| compound | case | theory | remark | activation barrier (from the adsorbed state) [eV] | transition-state energy (relative to the separated reactants) [eV] |
|---|---|---|---|---|---|
| α-cristobalite SiO2(101) with single silanols (one OH per surface Si) at 4.9 per nm² | reaction O-SiH(NMe2)2* + H2O → O-SiH(NMe2)(OH)* + HNMe2 (co-reactant's ligand exchange; following O-H* + SiH(NMe2)3 → O-SiH(NMe2)2* + HNMe2; the grafted Si is bonded to one O of the surface), 1.63 nm² cell | ωB97M-V//r2SCAN+rVV10 | r2SCAN+rVV10 missed its lab check on barriers; a higher saddle may lie on the way | 0.92 | 0.22 |